DFT results

carbon (C) (No. 227), substitutional As atom paired with a substitutional As atom
functional: HSE06
remark: As_C–As_C(0) is lower with its parts further apart
M_tot (q = 0): 0 μB

alpha-quartz GeO2 (P3121), Y on Ge's site next to Y on Ge's site
functional: HSE06
remark: Y_Ge–Y_Ge(-2) is lower with its parts further apart; Y_Ge–Y_Ge(-2) may not be converged
M_tot (q = -2): 0 μB